DFT results

rhombohedral CeDy3K3S8 [R-3m] / r2SCAN+rVV10 / formation energy from the elements -2.15 eV atom⁻¹
monoclinic Cl9Cu2HgK3 [C2/m] / r2SCAN+rVV10 / formation energy from the elements -1.39 eV atom⁻¹
tetragonal CaPd2Si2 [P4/nmm] / r2SCAN / formation energy from the elements -0.77 eV atom⁻¹
trigonal C3Ge2N3V8 [P-3m1] / r2SCAN / formation energy from the elements -0.78 eV atom⁻¹
La4GeAs2Te [P2/m] / r2SCAN+rVV10 / formation energy from the elements -1.64 eV atom⁻¹
monoclinic C10H9ClN2O4 [P2_1] / r2SCAN+rVV10 / formation energy from the elements -0.25 eV atom⁻¹
orthorhombic CoPt3Y4 [Pmm2] / r2SCAN / formation energy from the elements -1.00 eV atom⁻¹
trigonal CsF6KRe [P-31c] / r2SCAN / formation energy from the elements -2.74 eV atom⁻¹